Calculated properties

Calculations on Co2TaSi2 (space group I4/mmm) with DFT-HSE06 (remark: doubtful: the average over energy may be far from the value at the Fermi level itself, and can even change the other way) yield a DOS near E_F (about ±0.2 eV) of 0.306 states/eV per atom.
Calculations on V3CP (space group Cmcm) (biaxially strained by -0.5% in the (001) plane) with DFT-r2SCAN yield a DOS near E_F (about ±0.2 eV) of 0.687 states/eV per atom, a strain energy of 0.609 meV atom⁻¹ and an average of the two in-plane principal stresses (tension taken as positive) of -1.877 GPa.
Calculations on TiRu3CN3 (space group P3m1) with vdW-DF3-opt1 yield a DOS near E_F (about ±0.2 eV) of 0.808 states/eV per atom.
With DFT-HSE06, we obtain for W2TiO6 (space group P-6m2) a DOS near E_F (about ±0.2 eV) of 0.178 states/eV per atom.
Calculations on Co2InAg3Au4 (space group Amm2) with HISS (remark: not the ground state) yield a DOS near E_F (about ±0.2 eV) of 0.281 states/eV per atom, a spin polarisation near the Fermi level of -18.79 % and a maximum local spin moment of 2.508 μB.
With WC, we obtain for IrAl2 (space group Fm-3m) (uniaxial strain ε = -2% along [111]) a DOS near E_F (about ±0.2 eV) of 0.416 states/eV per atom and an average electron speed at the Fermi level of 8.467 10⁵ m/s.
With DFT-PBEsol, we obtain for Ta2Co3NiSi4 (space group C222) (lattice fixed to that of Hf2Co3NiSi4) a DOS near E_F (about ±0.2 eV) of 0.769 states/eV per atom, a G_H of 83.58 GPa, a Hill Young's modulus E_H of 218.0 GPa, an isotropic Poisson ratio (VRH) of 0.304, a polycrystalline longitudinal sound velocity of 5.730 km s⁻¹ and a speed of sound (shear waves, polycrystal) of 3.041 km s⁻¹.
With r²SCAN+D4, we obtain for SrAuAs (space group P-6m2) (at 1 GPa) a DOS near E_F (about ±0.2 eV) of 0.055 states/eV per atom.
With HISS, we obtain for PrNiSi (space group P4/nmm) a DOS near E_F (about ±0.2 eV) of 0.525 states/eV per atom, a spin polarisation near the Fermi level of 15.78 % and a maximum local spin moment of 2.044 μB.
With DFT-r2SCAN, we obtain for Co3PtNi4 (space group P4/mmm) a DOS near E_F (about ±0.2 eV) of 0.936 states/eV per atom, a spin polarisation near the Fermi level of -66.74 % and a maximum local spin moment of 1.965 μB.
Calculations on Hf2CAs (space group P63/mmc) with SCAN yield a DOS near E_F (about ±0.2 eV) of 0.447 states/eV per atom.
With r²SCAN+rVV10, we obtain for NbSn2S2Se4 (space group C2/m) a DOS near E_F (about ±0.2 eV) of 0.203 states/eV per atom.
With MVS, we obtain for LiCo2SbSe4 (space group I-42m) (biaxially strained by -1.5% in the (001) plane) a DOS near E_F (about ±0.2 eV) of 0.876 states/eV per atom.
With DFT (LDA), we obtain for RhPdNi2Ga2 (space group P4mm) a DOS near E_F (about ±0.2 eV) of 0.748 states/eV per atom.
With DFT-PBEsol, we obtain for NbZr2C2 (space group Immm) a DOS near E_F (about ±0.2 eV) of 0.500 states/eV per atom, a G_H of 105.4 GPa, a Hill Young's modulus E_H of 266.4 GPa, an isotropic Poisson ratio (VRH) of 0.264, a polycrystalline longitudinal sound velocity of 6.888 km s⁻¹ and a speed of sound (shear waves, polycrystal) of 3.899 km s⁻¹.
Calculations on TaCu2 (space group Immm) with WC (remark: doubtful) yield a DOS near E_F (about ±0.2 eV) of 0.374 states/eV per atom.
Calculations on TiCo2NiSi5 (space group P3m1) with DFT-PBEsol yield a DOS near E_F (about ±0.2 eV) of 0.429 states/eV per atom.
With DFT-HSE06, we obtain for CuSi (space group Immm) a DOS near E_F (about ±0.2 eV) of 0.197 states/eV per atom and an average electron speed at the Fermi level of 10.11 10⁵ m/s.
Calculations on W3Pb (space group Pm-3n) (on the lattice of W3Ge) with DFT-PBEsol yield a DOS near E_F (about ±0.2 eV) of 0.513 states/eV per atom, a G_H of 144.5 GPa, a Hill Young's modulus E_H of 387.4 GPa, an elastic tensor component C11 of 698.3 GPa, an elastic tensor component C12 of 258.5 GPa and an elastic tensor component C44 of 108.4 GPa.
With PBEsol+D3(BJ)-ATM, we obtain for Hf3B2N (space group P-3m1) a DOS near E_F (about ±0.2 eV) of 0.238 states/eV per atom.
With SCAN+rVV10, we obtain for CuZnAs (space group P63mc) (-4.5% biaxial strain in the (11-20) plane, other dimensions held) a DOS near E_F (about ±0.2 eV) of 0.064 states/eV per atom.
Calculations on TaAl (space group P4/mmm) (lattice fixed to that of TaRu) with DFT (LDA) yield a DOS near E_F (about ±0.2 eV) of 0.704 states/eV per atom and an average electron speed at the Fermi level of 5.106 10⁵ m/s.
Calculations on Cu2HgPbSe2Te2 (space group C2) (lattice fixed to that of Cu2HgGeSe2Te2) with DFT-HSE06 yield a DOS near E_F (about ±0.2 eV) of 0.043 states/eV per atom.
Calculations on SnZn4Se5 (space group I4/mmm) (at 5 GPa) with DFT-HSE06 yield a DOS near E_F (about ±0.2 eV) of 0.140 states/eV per atom.